r²SCAN run on CdO (Fm-3m), Te substituting for Cd, 1 in 16 finished: unit-cell edge length a = 4.776 Å, mean dopant–neighbour distance over the 6 closest atoms = 2.250 Å, ΔV/V (per-atom volumes) = 3.319 %
PBEsol run on orthorhombic Al3Cu3IrCo2 (Fmm2) finished: electronic density of states near the Fermi level (within about 0.4 eV) = 0.610 states/eV per atom, mixing enthalpy with respect to I4mm CoCuAl and I4mm IrCuAl = 4.774 meV atom⁻¹
r²SCAN run on Na2H4BO4Cl (P4/nmm) finished: ΔHf = -1.72 eV/atom
PBEsol run on orthorhombic La5Mg6Sr (Immm) finished: atomic volume = 30.6 Å3/atom
r²SCAN run on rhombohedral MoZr2HfC4 (R3m), neutral vacant hafnium site (Va_Hf), calculated in a cell of 32 atoms (remark: doubtful: the cells may differ in a second way, such as a distortion that only some of them made, so their differences needn't come from the stated change) finished: maximum host-atom displacement = 0.174 Å
r²SCAN run on orthorhombic Pd3Se2 (Cmcm), (100) surface plane, 5.4 Å slab finished: WF = 4.93 eV
r²SCAN run on tetragonal Al4Ru5Cr (P4/mmm), (110) surface plane, 8.4 Å slab finished: mean nearest-neighbor separation = 2.546 Å, extent of the slab's atomic coordinates along the surface normal = 6.362 Å, separation of the closest pair of atoms = 2.501 Å
r²SCAN run on tetragonal Pd6TiSc (P4/mmm), neutral vacant palladium site (Va_Pd) (next to 8 Pd and 4 Ti), calculated in a cell of 32 atoms (remark: doubtful) finished: electronic density of states near the Fermi level (within about 0.4 eV) = 0.419 states/eV per atom
BLYP run on orthorhombic TiCaN2 (Pmmn), silicon substitutional on nitrogen (Si_N) (6-fold site), 1 in every 16 substituted (remark: doubtful: it includes the strain energy of another functional's geometry) finished: substitution energy E_sub = 4.73 eV
r²SCAN run on tetragonal CuRh4Hf5 (P4/mmm), (110) surface plane, 9.2 Å slab finished: surface energy per unit area = 1.67 J/m²
r²SCAN run on Ba6NO3F2 (C2/m) finished: separation of the closest pair of atoms = 2.681 Å
PBEsol run on FeCo3Ni4 (R3m), (11-20) surface, 3.7 Å film finished: WF = 4.58 eV
LDA run on tetragonal IrFeHf2 (P4/mmm) finished: electronic density of states near the Fermi level (within about 0.4 eV) = 0.709 states/eV per atom, spin polarization P close to the Fermi level = 25.88 %, highest spin magnetic moment among all atomic sites = 0.911 μ_B
r²SCAN run on rhombohedral Al6Ni (R-3), neutral nickel-on-aluminum antisite defect (Ni_Al), calculated in a cell of 63 atoms finished: avg. 1NN radial relaxation around the defect (+ outward, − inward) = -0.068 Å, maximum host-atom displacement = 0.182 Å
HSE06 run on rhombohedral Y3Ca5S8 (R-3m), neutral nitrogen at an interstitial site (N_i), 32-atom supercell, elemental reference states (remark: doubtful: it includes the strain energy of another functional's geometry) finished: E_f = 0.60 eV
GAM run on fluorite-type Al2Pt, iron substitutional on platinum (Fe_Pt), 1 in every 16 substituted finished: electronic density of states near the Fermi level (within about 0.4 eV) = 0.407 states/eV per atom, spin polarization P close to the Fermi level = -7.52 %, highest spin magnetic moment among all atomic sites = 2.002 μ_B